{"formula": "Ir4Cu", "sg": "I4/m", "case": "(101) surface, 12.8 Å film", "xc": "HSE06", "electronic density of states near the Fermi level (within about 0.2 eV) [states/eV per atom]": 0.571}
{"formula": "Sn4Rh3", "case": "film with its surfaces parallel to the (100) planes, ~12 Å thick, outermost Rh replaced by Cu", "xc": "HSE06", "electronic density of states near the Fermi level (within about 0.2 eV) [states/eV per atom]": 0.466}
{"formula": "Hg3STe2", "sg": "Imm2", "case": "(100) surface, 4.5 Å film", "xc": "r2SCAN+D4", "electron affinity χ [eV]": 3.8}
{"formula": "InNaCs2H6", "sg": "Fm-3m, #225", "case": "neutral copper interstitial, 40-atom simulation cell", "xc": "PBEsol", "calculated largest eigenvalue gap in the neighborhood of the Fermi level [eV]": 0.753, "calculated energy separation between the highest filled and lowest empty states [eV]": 0.000}
{"formula": "CoCr2B2", "sg": "P4/mbm, #127", "case": "neutral boron-site vacancy, relative to the pure elements, supercell of 40 atoms", "xc": "PBEsol", "defect formation enthalpy ΔHf [eV]": 2.3}
{"formula": "Zr3MgN", "sg": "Cmcm, #63", "case": "tantalum replacing zirconium (15-fold site), site fraction 1/18", "xc": "r²SCAN", "a-axis lattice constant [angstrom]": 3.310, "unit-cell edge length b [angstrom]": 12.21, "c [angstrom]": 9.150, "mean dopant-site bond length (CN = 2) [angstrom]": 2.250, "relative change in volume per atom [%]": -0.982}
{"formula": "V2Ta3CN4", "sg": "P-6m2, #187", "case": "neutral carbon-site vacancy, 40-atom simulation cell", "xc": "r²SCAN", "electronic density of states near the Fermi level (within about 0.4 eV) [states/eV per atom]": 0.342}
{"formula": "Bi3SbO2S4", "sg": "Cm, #8", "xc": "vdW-DF3-opt1", "remark": "doubtful: it includes the strain energy of another functional's geometry", "mixing energy relative to Bi2OS2 and Sb2OS2 in the C2/m structure [meV per atom]": 15.23}
{"formula": "Ru3OsTi2Si2", "sg": "Pn-3m, #224", "xc": "PBEsol", "average volume per atom [Å^3/atom]": 13}
{"formula": "YZr2Pt9", "sg": "P4/mmm", "case": "Nb substituting for Zr, 1 in 4", "xc": "HISS", "electronic density of states near the Fermi level (within about 0.4 eV) [states/eV per atom]": 0.164}
{"formula": "Al4NAs3", "sg": "C2, #5", "case": "neutral hydrogen interstitial, relative to the pure elements, supercell of 48 atoms", "xc": "HSE06", "remark": "doubtful: it includes the strain energy of another functional's geometry", "defect formation enthalpy ΔHf [eV]": -0.2}
{"formula": "Zr2N", "sg": "P-3m1", "case": "(10-10) surface, 11.3 Å film", "xc": "HSE06", "remark": "doubtful: it includes the strain energy of another functional's geometry", "surface energy [J/m²]": 2.4}
{"formula": "AlGaBAs3", "sg": "Imm2, #44", "case": "(100) facet, slab thickness = 9.4 Å", "xc": "HISS", "remark": "doubtful: it includes the strain energy of another functional's geometry", "surface energy [J/m²]": 0.8}
{"formula": "ordered WGe0.5Si1.5", "sg": "Immm, #71", "case": "(010) facet, slab thickness = 7.9 Å", "xc": "PBEsol", "WF [eV]": 4.4}
{"formula": "Sc6GeS5", "sg": "C2/m, #12", "case": "(010) facet, slab thickness = 5.5 Å", "xc": "SevenNet-0 (machine-learned potential)", "surface energy [J/m²]": 1.0}
{"formula": "HfSSe", "sg": "Cm, #8", "case": "free-standing 2D crystal, layer count 1", "xc": "vdW-DF3-opt2", "ionization potential (IP) [eV]": 6.0}
{"formula": "Ni2CoTa", "sg": "I-4m2, #119", "xc": "SevenNet-l3i5 (machine-learned potential)", "formation energy per atom [eV per atom]": -0.3}
{"formula": "Al2Mo3Ti3", "sg": "R32, #155", "xc": "EAM (force field)", "VRH shear modulus G [GPa]": 57.33, "VRH-averaged elastic modulus E [GPa]": 152.0, "elastic tensor component C11 [GPa]": 208.8, "elastic tensor component C12 [GPa]": 95.20, "elastic tensor component C13 [GPa]": 121.8, "elastic tensor component C33 [GPa]": 218.4}
{"formula": "CoCuS2", "sg": "R-3m, #166", "case": "(11-20) facet, slab thickness = 8.3 Å", "xc": "r²SCAN", "mean nearest-neighbor separation [angstrom]": 2.151, "z_max − z_min of the slab's atomic positions [angstrom]": 6.659, "minimum interatomic distance [angstrom]": 2.125}
{"formula": "Ba4SbTe2Cl", "sg": "I4/mmm", "xc": "N12", "calculated bandgap [eV]": 0.7}
{"formula": "SnHf2Se6", "sg": "C2/m, #12", "case": "free-standing 2D crystal, layer count 1", "xc": "r2SCAN+D3(BJ)", "formation energy per atom [eV per atom]": -1.1}
{"formula": "CN", "sg": "Pnnm, #58", "case": "(010) facet, slab thickness = 7.9 Å", "xc": "LDA", "remark": "doubtful: it includes the strain energy of another functional's geometry", "surface energy [J/m²]": 2.3}
{"formula": "Sn4MnTe4Se", "sg": "I4, #79", "xc": "PBEsol", "formation energy per atom [eV per atom]": -0.2}
{"formula": "SnIn2Zr5", "sg": "I4/mcm, #140", "case": "lead replacing indium, site fraction 1/8", "xc": "HSE06", "electronic density of states near the Fermi level (within about 0.4 eV) [states/eV per atom]": 0.796}